First-principles data

When SrPt2As2 in P21/c is calculated with DFT-r2SCAN, the net magnetic moment is 0.0 μB/atom. When triclinic ZrO2SCl4 in #2 is calculated with r²SCAN+rVV10, the net magnetic moment is 0.0 μB/atom. When BiSCl in Pnma is calculated with DFT-r2SCAN, the net magnetic moment is 0.0 μB/atom. We ran DFT-r2SCAN on hexagonal AlTc3 in #194 and found that its net magnetic moment is 0.0 μB/atom.